Simulation summary

| crystal | space group | method | electron band mass [mₑ] |
|---|---|---|---|
| B3P2As | P3m1, no. 156 | DFT-r2SCAN | 0.30 |
| Zn2HfPbO6 | R3, no. 146 | DFT-PBEsol | 0.26 |